Simulation summary

orthorhombic FrMn₂F₆ [Imma]
functional: r2SCAN+U
magnetisation: 0.70 T

rhombohedral InGaCr₂O₆ [R3]
functional: r2SCAN + SOC
magnetic anisotropy constant: 0.018 MJ/m³
magnetic anisotropy energy: 0.0059 meV per magnetic atom

tetragonal Hf₂TiAu [P4/mmm], 197Au Mössbauer resonance
functional: DFT (r2SCAN)
quadrupole splitting (Au): -2.01 mm/s
field gradient Vzz (Au): -19.0 ×10²¹ V/m²
field gradient's asymmetry (Au): 0.00

monoclinic RbTmP₄O₁₂ [P2₁/c], Rb self-interstitial, defect formation energy minimized over growth conditions
functional: r2SCAN with HSE06 band edges
remark: further charges may be stable
formation energy with Fermi level in mid gap: 1.94 eV

tetragonal V₄Ru₅In [P4/mmm]
functional: r2SCAN + SOC
magnetic anisotropy constant: 0.46 MJ/m³
magnetic anisotropy energy: 0.10 meV per magnetic atom

tetragonal SrCaIr₂N₂ [P4̄m2]
functional: DFT (r2SCAN)
daylight through a 10 nm film: 48 %

In0.3125Al0.5Ga0.1875N/In0.1875Al0.5Ga0.3125N on GaN(0001)
functional: HSE06 + SOC
remark: the electron barrier from the first layer into the second missed its lab check
computed first layer's gap: 2.870 eV

tetragonal CdGeN₂ [I4̄2d]
functional: GW (G₀W₀@r2SCAN)
computed band gap: 2.17 eV

tetragonal Mn₂CoAl₃ [P4/mmm]
functional: r2SCAN + SOC
magnetic anisotropy constant: 0.046 MJ/m³
magnetic anisotropy energy: 0.011 meV per magnetic atom

orthorhombic MnCuAs [Pnma]
functional: DFT (r2SCAN)
slowest magnon speed: 17 km/s

orthorhombic LiPu₂N₃ [Immm]
functional: DFT (r2SCAN)
other spins edge below the valence band top: 0.90 eV
other spins edge above the conduction band bottom: 1.05 eV

Ba4AuZn3 [Pmm2], 197Au Mössbauer spectrum
functional: DFT (r2SCAN)
quadrupole splitting (Au): -1.46 mm/s
field gradient Vzz (Au): -13.7 ×10²¹ V/m²
field gradient's asymmetry (Au): 0.17